First-principles data

| Formula | Symmetry | Case | Method | Remark | Result |
|---|---|---|---|---|---|
| WO₃ glass | - | reaction W-O + HCl → W-Cl + H-O of one molecule with one W-O bond, at one typical 1.81 Å bond of the attacked WO4 unit, leaving O shared by 2 W with a bond angle of 124°, molecule adjacent prior to reaction | r2SCAN+rVV10 | a learned potential made the glass; its cells are open ones, with large voids | r(W_attacked–O_leaving) 1.81 angstrom; W···Cl separation of the attacked centre and the guest molecule's Cl 4.24 angstrom; d(Cl_molecule–H_transferred) 1.30 angstrom; r(leaving O···transferred H) 3.18 angstrom |
| an O vacancy near the interface of SiO2 on the polar faces of Al0.25Ga0.75N | - | 1.4 Å into the amorphous SiO2 from interface 2, the N face, (000-1), of Al0.25Ga0.75N against SiO2, at a site bonded to 2 Si | r²SCAN | one site in one model; shallow levels aren't counted | stable charge state at the VBM of Al₀.₂₅Ga₀.₇₅N 2 e; stable charge state for the Fermi level at the Al₀.₂₅Ga₀.₇₅N conduction band minimum 0.00 e |
| adsorbate-free TiN(100) | - | etch step *NH2 + *NH → *N + NH3(g) (NH3 forming from NH2 and a neighbouring NH; once the site has reacted with 3 HBr), surface unit cell of 1.16 nm² | r2SCAN+rVV10 | not checked against measurements; its electronic state is in doubt; the initial surface may have a lower form; the reference surface relaxed to a lower form | reaction energy to the adsorbed products, before desorption -1.08 eV |
| VN | P-6m2 | Ti migration by the interstitial mechanism | r²SCAN | - | Bader charge on Ti at the saddle point 1.34 e; transition-state titanium magnetic moment 0.06 μ_B; relaxation volume at the saddle point 20.2 Å^3; closest Ti-N contact in the saddle-point configuration 1.92 angstrom; closest Ti-V contact in the saddle-point configuration 2.04 angstrom |
| amorphous phase of In-Ga-Zn-O with 5:1:6 cation stoichiometry | - | In atom (bonded to 5 O; to 6 O without the defect; 2.66 Å from the defect) at an O vacancy with one H 2.1 Å away (charge -1; as H on metal; the missing O was bonded to 2 In and 2 Zn; the metals nearest to the vacant site are In at 1.4 Å, Zn at 2.2 Å, Zn at 2.6 Å, Zn at 2.7 Å and In at 2.7 Å) | r²SCAN | not checked against measurements; a learned potential made the glass; the structure isn't a minimum in HSE06; it may ionize in a larger cell; metals trap two of the electrons, and in HSE06 such forms are almost never as stable as charge +1; without the cell's charged background, about 0.2 eV higher per unit of positive charge; with the core hole its sign may differ | In 1s XPS binding energy shift (initial-state approximation) referenced to the mean of all In sites in the defect-free film 0.43 eV; initial-state chemical shift of the In 1s XPS binding energy from the same atom's defect-free value 0.26 eV |
| gas-phase dissociative electron attachment e⁻ + La(SiMe3)Cl2 → LaCl2⁻ + SiMe3 | - | - | CCSD(T)//ωB97X-D3(BJ) | not checked against measurements | thermochemical threshold Eth(0 K) 0.92 eV |
| Ga1 Sb1 | - | gallium–antimony divacancy (V_Ga–V_Sb), ground-state structure at each charge state q | HSE06 | not checked against measurements | CTL (0/-2) referenced to the valence band edge, cell volume changed hydrostatically by -1.5% 0.354 eV; CTL (0/-2) referenced to the valence band edge, cell volume changed hydrostatically by +1.5% 0.536 eV; (0/-2) transition level above the valence band maximum under -2% biaxial (001) in-plane strain, for the lowest-energy orientation 0.144 eV; CTL (0/-2) from the valence band edge at -1% strain, [110] uniaxial loading, most favourable orientation 0.312 eV; CTL (0/-2) from the valence band edge at +1% strain, [110] uniaxial loading, most favourable orientation 0.443 eV |
| H₂O adsorbed on Ru(101̄5) with a precoverage of 5.9 C₂H₅ nm⁻² | - | 1.35 nm² surface supercell | r2SCAN+rVV10//rev-vdW-DF2 | the same calculation in rev-vdW-DF2 missed its lab check on clean surfaces; the layer has a lower arrangement that the search missed; the search may have missed a lower arrangement of the layer; it binds differently on the clean surface | E_ads − E_ads(clean surface), positive if weaker 0.57 eV |
| nonpolar layered hexagonal AlN with its layers held flat and zinc substituting for 4.17% of the cations and oxygen for 4.17% of the anions | - | σ = 0, single SQS configuration, Al₄₆Zn₂N₄₆O₂ | r2SCAN+rVV10 | - | ECN(O) 4.0; average bond length of O 1.960 angstrom |
| magnesium- and titanium-codoped wurtzite Al₀.₇₅Sc₀.₂₅N, with 8.33% and 8.33% of cation sites occupied, respectively | - | no applied stress, one quasirandom Al₂₈Sc₁₂Ti₄Mg₄N₄₈ supercell, single-domain homogeneous reversal by way of the h-BN-type structure | PBEsol | not checked against measurements | energy barrier to polarisation reversal, ΔEb 32.9 meV per formula unit; energy difference between the reversed and initial states at fixed dopant positions 10.2 meV per formula unit; half the switched polarization along c 105.5 μC cm⁻² |
| amorphous H₁₂Si₁₀₈ (a-Si:H, 10 at.% H) | - | one CH4 molecule, at one cell's bottleneck, in a ring of 10 Si atoms, centred 2.05 Å from the nearest atom of the undisturbed glass, closest contact H to Si 1.78 Å | r2SCAN on r2SCAN+rVV10 geometries | not checked against measurements; a learned potential made the glass; bonds of the glass change; a lower path may be missing | permeation barrier (highest point on the lowest-barrier path through the glass, relative to the free gas) 5.33 eV; Ea for diffusion (highest transition state on the easiest route through the glass vs. the most stable site) 5.20 eV |
| hydrogenated amorphous silicon carbon nitride (SiCN:H) with 21 at.% H (model composition Si₄₆N₃₂C₂₆H₂₈) | - | reaction Si-N + H2 → Si-H + H-N of one molecule with one Si-N bond, for one representative 1.79 Å Si–N bond, attacked Si coordinated by 4 N, leaving N by 3 Si, at 115° and 124° to the breaking bond | r2SCAN+rVV10 | barely checked against measurements; the glass is a bond-switching model; this glass's gap and easiest reactions may be those of defects; probably about 0.2 eV too low, to judge by coupled cluster on molecules | transition-state energy relative to the gas-phase molecule and pristine glass 2.42 eV; reaction barrier measured from the molecule's most stable state beside the bond 1.96 eV |